First-principles data

Calculations on O substituting for N in Ga7N3As4 in R3, rhombohedral (1 out of 6) with r2SCAN yield a calculated widest gap near the Fermi level of 0.484 eV and a calculated gap between filled and empty levels of 0.000 eV.

Calculations on the Sc2Au4ZnGa (10-10) surface in R-3m, rhombohedral (thickness t = 6.6 Å) with r2SCAN+SOC (remark: doubtful: it includes the strain energy of another functional's geometry) yield a surface energy of 1.13 J/m².

Calculations on Ta8Nb3 in C2/m, monoclinic with PBEsol yield a density of states within about 0.4 eV of the Fermi level of 1.338 states/eV per atom.

Calculations on MgCu2SiSe3Te in Cm, monoclinic with HSE06 yield a calculated widest gap near the Fermi level of 1.807 eV and a calculated gap between filled and empty levels of 1.807 eV.

With PBEsol, we obtain for Se substituting for P (4-fold site) in β-tungsten diphosphide (1 out of 24) a density of states within about 0.4 eV of the Fermi level of 0.187 states/eV per atom.

Calculations on Ca substituting for Sr in SrMg11Pt in C2/m, monoclinic (1 out of 4) with HSE06 yield a density of states within about 0.4 eV of the Fermi level of 0.427 states/eV per atom.

Calculations on the Cu2Sb3 (10-11) surface in R-3c, rhombohedral (thickness t = 8.4 Å) with HSE06 yield a density of states within about 0.2 eV of the Fermi level of 0.364 states/eV per atom.

With OFR2, we obtain for BaIrP in Cmce, orthorhombic a calculated band gap of 0.00 eV.

With r2SCAN, we obtain for Sr2SnRuO6 in C2/m, monoclinic a mean distance from Sn to its 6 nearest neighbours of 2.054 Å and a mean distance from Ru to its 6 nearest neighbours of 2.006 Å.

With HSE06, we obtain for the (100) surface of Sr2MgZnBi4 in I-4m2 (11.4 Å film) (remark: doubtful: it includes the strain energy of another functional's geometry) a surface energy of 0.59 J/m².

Calculations on the neutral I vacancy (site 2 of 2) in MoTlOI4 in P1, triclinic (28-atom host supercell) with HSE06 (remark: not the ground state) yield a calculated widest gap near the Fermi level of 0.945 eV, a calculated gap between filled and empty levels of 0.945 eV, a net spin moment of the cell of 5 μB and a largest spin moment on one atom of 0.969 μB.

Calculations on the CuSn2 (111) surface in Fm-3m, cubic (thickness t = 11.1 Å) with HSE06 (remark: doubtful: it includes the strain energy of another functional's geometry) yield a surface energy of 0.49 J/m².